compound	symmetry	case	measured	functional	remark	electron effective mass [mₑ]
Cd6S2SeTe3	Cm	-	-	MS2	-	0.09
CaS2O5	C2/c	-	-	GGA-PBEsol	-	3.40
Cd3Pb5O8	Cm	-	-	r²SCAN	-	1.20
C6H12O6Re2S2	P-1	at 8 GPa	-	TASK	-	2.31
SrPb2SnTe3S	Pm	-	-	HSE	-	0.31
BiSb3P4Se4	P1	-	-	r2SCAN+D3(BJ)	-	0.38
Cd3SbBr3	Pm	-	-	r²SCAN	-	0.19
Mg3Zn3S5Se	P1	-	-	WC	-	0.19
C7H5P	Pc	on the lattice of C7H5As	-	LDA	-	2.87
CdMnSe2	Cm	-1.6% biaxial strain in the (001) plane	-	LDA	-	0.13
Hf2N2O	C2/m	+1% biaxial strain in the (001) plane	-	r²SCAN	-	1.28
ferroelectric orthorhombic zirconium oxide	-	+1.5% shear deformation between [010] and [100]	-	mBEEF	doubtful	1.37
AsNO	Cc	-	-	WC	-	0.56
ε-indium sulphide	-	+5.4% shear deformation between [11-20] and [1-100]	-	BEEF-vdW	-	0.09
C3ClN	P2_1/m	P = 3 GPa	-	LDA	-	0.99
RbTe	Pbam	ε_[100] = +2.4%, uniaxial	-	r²SCAN	-	0.95
In4Ga3AlP8	P-4m2	-	-	r2SCAN+rVV10	-	0.13
C2H4N2O2	P2_1/c	P = 1.5 GPa	-	LAK	-	1.13
CH6N4O4	P2_1/c	P = 4 GPa	-	PBEsol+D3	doubtful	3.31
CuS2O7	P-1	lattice parameters set to CdS2O7 values	-	GGA-PBEsol	doubtful: the gap is so narrow that the bands may be inverted	3.57
hexagonal close-packed argon	-	-	Ar (solid, Fm-3m): electron mass 0.5 m_e (from Wannier series of Xe impurity, impurity exciton spectra)	r2SCAN+D3(BJ)	-	0.57
Na2CdSnCl6	R3	-	-	rMGGAC	-	0.78
NaLaZr2O6	R3	lattice parameters set to NaLaTi2O6 values	-	r²SCAN	-	1.71
SrCdCr2O8	I-4m2	-	-	r²SCAN	doubtful	4.44
C7H5NS5	P-1	ε_[100] = -1.5%, uniaxial	-	rVV10	-	1.31
NaBaZnSb	F-43m	-	-	mBJ	-	0.24
Zn4AlGaO7	P6_3/mmc	under biaxial strain of +1.5% in the (0001) plane	-	GGA-PBEsol	-	0.20
Ac2HfN2O2	I4/mmm	-	-	mBEEF	doubtful	0.30
K2Li2HfTe4	C2/m	-	-	AM05	doubtful	0.30
As4GeS8	F-43m	P = 4.5 GPa	-	GGA-PBEsol	-	0.28
HfZr3SnO10	R3m	-	-	LDA	-	1.77
Sr2ZrPdO6	Fm-3m	-	-	LDA	doubtful	0.38